Calculated properties

brownmillerite-type C2A, zirconium on the calcium site, site fraction 1/8; MACE-MPA-0+D3(BJ) (machine-learned potential); substitutional energy: 2.55 eV
molybdenum hemicarbide in P-31m, copper on the molybdenum site, site fraction 1/18; r2SCAN+D3(BJ)-ATM (remark: doubtful); substitutional energy: 1.35 eV
Sr-Ca-Al compound Sr3CaAl8 in Cm, lanthanum on the strontium site (next to 12 Al, 1 Ca and 3 Sr), site fraction 1/9; PBEsol; substitutional energy: -0.63 eV
Ba2GeSe4 in P21/m, iron on the germanium site, site fraction 1/4; SOGGA (remark: doubtful: it includes the strain energy of another functional's geometry); substitutional energy: 1.02 eV
Zr-In-Al compound Zr2InAl in I4/mmm, iron on the aluminum site, site fraction 1/8; HSE06; substitutional energy: 1.18 eV
Y-Pt-Ga-Al compound YPt4GaAl2 in R-3m, zinc on the gallium site, site fraction 1/4; PBEsol; substitutional energy: 0.16 eV
Ta-Mo compound Ta6Mo in R-3m, zirconium on the tantalum site (next to 3 Mo and 11 Ta), site fraction 1/24; MACE-MPA-0 (machine-learned potential); substitutional energy: 0.46 eV
YSc2In3N6 in Pmmm, O substituting for N (next to 2 In and 4 Sc), 1 in 12; HSE06 (remark: doubtful: it includes the strain energy of another functional's geometry); substitutional energy: -2.29 eV